Formula & Symmetry & Case & Theory & Remark & Result \\
\hline
(211) twin boundary in θ-CuAl2 with W at the Cu site & - & with 1.36 solute atoms per square nanometre & GGA-PBEsol & not checked against measurements; may include another fault beside the boundary & most-stable-site segregation energy, bulk CuAl2 same-site reference, negative when bound -0.61 eV \\
pristine Si0.5Ge0.5(100) with buckled dimers in a p(2×2) arrangement & - & surface Ge atom (bonded to Si and Ge, and to F and N of the adsorbate; 0.4 Å below the adsorbate-free surface's top heavy atom) beside reacted NF3 (split into FN (on Ge and Si), F (on Si) and F (on Ge)), adsorbed at an areal density of 0.82/nm² & HSE06 ΔSCF on r2SCAN+rVV10 geometries & one random arrangement of the alloy; a 3p hole stands in for the 3d one; other products may be lower & Ge 3d5/2 binding energy (referenced to the vacuum level of the adsorbate-free surface, calibrated to one measured line) 35.30 eV; ΔBE(Ge 3d5/2) vs. the substrate peak 1.36 eV \\
clean Ge(001)-(2×1) apart from the reaction site & - & reaction F* + H* → HF(g) (recombinative desorption) at facing atoms of two dimer rows (Ge-F and Sn-H), 2.56 nm² surface cell & RPBE//r2SCAN+rVV10 & not checked against measurements & reaction energy to the separated products 0.38 eV; E_rxn, adsorbed final state, no desorption 0.31 eV; E_des (product) 0.07 eV \\
SiH3SiH2SiH2 adsorbed on Si-terminated NbSi2(10-12) precovered with 7.8 CH3 per nm² & - & 1.53 nm² cell & rev-vdW-DF2 & the surface itself rearranges; an adsorbed state may be short-lived; may include a further rebuilding of the surface & closest Si(ads)–Nb(surf) contact 2.57 Å; nearest-neighbor distance from adsorbate Si to surface Si 2.80 Å; closest H(ads)–Nb(surf) contact 1.97 Å; d_max(Si-H) within the adsorbate 1.66 Å; r_max(Si–Si), adsorbate-internal bonds 2.40 Å \\
reaction Ru(PhEt)(chd)* → Ru(chd)* + PhEt* on Ru(10-15) precovered with 11.8 H per nm² & - & 1.69 nm² cell, PhEt: ethylbenzene, chd: 1,3-cyclohexadiene & harmonic transition-state theory on rev-vdW-DF2 & this method missed its lab check on clean surfaces' barriers; an adsorbate's ring lies on the surface, and has nearly left its metal; the barrier may be too high, as the path starts above the reactants' lowest state; may be too fast, as any rise to the separated fragments isn't counted & log10 of the forward rate constant in s⁻¹ at 200 °C 7.9; log10 of the forward rate constant in s⁻¹ at 300 °C 8.9; log10 of the forward rate constant in s⁻¹ at 400 °C 9.5 \\
ordered Hf0.5Zr0.5O2 & Pc, monoclinic & Al dopant on a Zr site paired with a F dopant on an O site, polar orthorhombic phase, Hf and Zr in alternate (001) planes, charge +1, spin 1/2, on the O site with 2 Hf and 1 Zr at a mean 2.11 Å, about C1 symmetry, nucleus: Hf with 7 O at 2.02 to 2.30 Å, 2.3 Å from the atom with the most spin & DD-PBE0 on HSE06 geometries & a lower, rearranged state exists; the isotropic part lacks core polarization & isotropic component of the ¹⁷⁷Hf hyperfine tensor -8.74 MHz; ¹⁷⁷Hf dipolar HFC A_dip (A∥ = A_iso + 2A_dip) -0.21 MHz \\
the reaction SiHCl3* → SiHCl2* + Cl* on Si-terminated MnP-type RhSi(011) (axes b < a < c) precovered with 20.2 Rh per nm² & - & 1.58 nm² cell & rev-vdW-DF2 & not checked against measurements; an adsorbed state may be short-lived; it may split as it lands & ΔE_r (each adsorbed species calculated separately) -2.73 eV \\
zinc-blende GaAs & - & N dopant on an As site paired with a vacancy on the As sublattice, charge +3, atom: Ga with 1 N at 1.97 Å and 2 As at 2.45 Å, 2.0 Å from the defect & HSE06 ΔSCF on r2SCAN geometries & such values missed their lab check, which had only other elements; one k-point can split like atoms by about 0.3 eV & Ga 2p core-level shift relative to the perfect crystal 1.59 eV \\
sinoite (Si2N2O) & - & F dopant on an O site paired with a P dopant on a Si site, charge -1, spin 1/2, about C1 symmetry, nucleus: O with 2 Si at 1.59 to 1.62 Å, 2.84 Å from the atom with the most spin & r2SCAN on HSE06 geometries & this charge is never the stable one; in a test radical the isotropic part was over 25% off the all-electron value & isotropic part of the ¹⁷O hyperfine tensor -28.9 MHz; electron–nuclear dipolar coupling constant T for ¹⁷O (A∥ = A_iso + 2T) -6.62 MHz \\
elementary step N2H4* → 2 NH2* on an Ir(111) slab with 1.2 EtCp/nm² precoverage & - & surface cell area 1.61 nm² & rev-vdW-DF2 & - & transition-state N–N bond length for the bond being broken 1.84 Å; magnitude of the imaginary frequency at the transition state in the rigid-slab approximation 355 cm-1; net atomic Bader charges summed over the adsorbate in the transition state 0.03 e; ZPE(TS) − ZPE(reactant state) -0.08 eV \\
4H-SiC (space group P6₃mc) in which Pb replaces 2.78% of the Si atoms (1.3×10²¹ cm⁻³) & - & periodic neutral impurity centers of 3m symmetry, hexagonal site with a first shell of 4 C, pristine r2SCAN lattice vectors, non-SOC calculation & TASK on r2SCAN geometries & not checked against measurements; another form is close in energy, and other methods may prefer it & E_V(doped) − E_V(undoped) with the host cores aligned 0.092 eV; Bloch spectral weight of the VB edge 78 %; Pb character at the top of the valence band 6.1 %; E_C(doped) − E_C(undoped) with the host cores aligned 0.049 eV; spectral weight retained by the conduction band edge 96 %; projection of the CBM state onto Pb 1.8 % \\
one nitrogen atom introduced into the amorphous Ti35Si22N43 structure & - & averaged over the simulated samples & r2SCAN on a learned potential's geometries & exchange with the host's own atoms wasn't searched, and may be easier; a learned potential made the glass & mean elementary jump distance along the easiest system-spanning path 1.2 Å \\